Computed values

Q: What does HSE give for K3GeF7 [P4/mbm, no. 127]?
A: The calculated minimum vertical gap between the valence and conduction bands is 7.20 eV.

Q: What does r²SCAN give for Pb2SiO4 [R3, no. 146]?
A: The optical dielectric constant calculated with r2SCAN is 3.68.

Task: estimate the r2SCAN+U+rVV10 result for cubic KMnCl3.
Answer: V/N 24.9 Å^3/atom

Q: What does GGA-PBEsol give for CsWO3(OH) [P21/c, no. 14]?
A: The V/N is 14.5 Å^3/atom.